{"formula": "Ge3P4Pd", "sg": "No. 121", "xc": "DFT (PBEsol)", "ΔEf [eV atom⁻¹]": -0.12}
{"formula": "OSc3Ti", "sg": "No. 221", "xc": "DFT-LDA", "remark": "not the ground state; doubtful", "ΔEf [eV atom⁻¹]": -1.29}
{"formula": "Cs2BaCd2Se4", "sg": "C2/m", "xc": "r2SCAN meta-GGA", "ΔEf [eV atom⁻¹]": -1.39}
{"formula": "SrNiP6", "sg": "C2/m", "xc": "PET-OMat-S (machine-learned potential)", "ΔEf [eV atom⁻¹]": -0.37}
{"formula": "I2PbSeSr4", "sg": "No. 10", "xc": "SevenNet-0 (machine-learned potential)", "remark": "doubtful: it relaxed to a cell whose proportions differ from the given one's by over 8%", "ΔEf [eV atom⁻¹]": -1.33}
{"formula": "Al3Rh2W", "sg": "No. 123", "xc": "r2SCAN meta-GGA", "ΔEf [eV atom⁻¹]": -0.71}
{"formula": "Ag7Al", "sg": "No. 139", "xc": "r2SCAN meta-GGA", "ΔEf [eV atom⁻¹]": -0.02}
{"formula": "CrHf6Sn2", "sg": "No. 189", "xc": "DFT (PBEsol)", "ΔEf [eV atom⁻¹]": -0.28}
{"formula": "HgPbSSe", "sg": "No. 10", "xc": "PET-OMAD-S (machine-learned potential)", "ΔEf [eV atom⁻¹]": -0.28}
{"formula": "Cs2I6InLa", "sg": "No. 123", "xc": "r2SCAN meta-GGA", "ΔEf [eV atom⁻¹]": -1.62}
{"formula": "AgF6RbSi", "sg": "No. 149", "xc": "HSE06 hybrid DFT", "ΔEf [eV atom⁻¹]": -2.84}
{"formula": "thallium lead trichloride", "sg": "No. 62", "xc": "r2SCAN meta-GGA", "ΔEf [eV atom⁻¹]": -1.31}
{"formula": "NbVPt14", "sg": "P-1", "xc": "SevenNet-0 (machine-learned potential)", "ΔEf [eV atom⁻¹]": -0.31}
{"formula": "CdGaHf4N2", "sg": "No. 187", "xc": "r2SCAN meta-GGA", "ΔEf [eV atom⁻¹]": -1.17}
{"formula": "Al2S2Se3Zn2", "sg": "No. 164", "xc": "HSE06+D3(BJ)", "ΔEf [eV atom⁻¹]": -0.92}
{"formula": "Al6HfTiTl4", "sg": "No. 121", "xc": "PET-MAD-S 1.6 (machine-learned potential)", "ΔEf [eV atom⁻¹]": 0.02}
{"formula": "Mg2O3Sr", "sg": "No. 71", "xc": "r2SCAN meta-GGA", "ΔEf [eV atom⁻¹]": -2.96}
{"formula": "AuRbS2", "sg": "No. 63", "xc": "HSE06 hybrid DFT", "ΔEf [eV atom⁻¹]": -0.61}
{"formula": "Nb8Si", "sg": "No. 139", "xc": "r2SCAN meta-GGA", "ΔEf [eV atom⁻¹]": -0.13}
{"formula": "C2H6N4O2", "sg": "No. 14", "xc": "MACE-MPA-0+D3(BJ) (machine-learned potential)", "remark": "doubtful: it relaxed to a cell whose proportions differ from the given one's by over 8%", "ΔEf [eV atom⁻¹]": -0.53}
{"formula": "Mg3TaO4", "sg": "Cmmm", "xc": "r2SCAN meta-GGA", "ΔEf [eV atom⁻¹]": -2.39}
{"formula": "ScSe3Si", "sg": "No. 36", "xc": "r2SCAN+rVV10", "ΔEf [eV atom⁻¹]": -1.02}
{"formula": "SrAuIn2Ge", "sg": "I4mm", "xc": "DFT (PBEsol)", "ΔEf [eV atom⁻¹]": -0.51}
{"formula": "InSSbSe2", "sg": "No. 156", "xc": "HSE06 hybrid DFT", "remark": "doubtful: it includes the strain energy of another functional's geometry", "ΔEf [eV atom⁻¹]": -0.41}
{"formula": "Cr8Ru", "sg": "I4/mmm", "xc": "RPA@r2SCAN", "ΔEf [eV atom⁻¹]": 0.05}
{"formula": "Ag6TiY2", "sg": "No. 191", "xc": "HSE06 hybrid DFT", "remark": "doubtful: it includes the strain energy of another functional's geometry", "ΔEf [eV atom⁻¹]": 0.00}
{"formula": "Cu3Ga5Ru", "sg": "No. 119", "xc": "r2SCAN meta-GGA", "ΔEf [eV atom⁻¹]": 0.02}
{"formula": "N2TeZr2", "sg": "No. 194", "xc": "DFT-LDA", "remark": "doubtful: it includes the strain energy of another functional's geometry", "ΔEf [eV atom⁻¹]": -1.71}
{"formula": "OPt2Se", "sg": "No. 123", "xc": "r2SCAN meta-GGA", "ΔEf [eV atom⁻¹]": 0.34}
{"formula": "CuIr", "sg": "No. 221", "xc": "DFT (PBEsol)", "ΔEf [eV atom⁻¹]": 0.32}
{"formula": "MgNa2SnSe4", "sg": "I-4", "xc": "HSE06 hybrid DFT", "remark": "doubtful: it relaxed to a cell whose proportions differ from the given one's by over 8%", "ΔEf [eV atom⁻¹]": -1.02}
{"formula": "Co2O4PtSi", "sg": "No. 42", "xc": "r2SCAN meta-GGA", "ΔEf [eV atom⁻¹]": -1.38}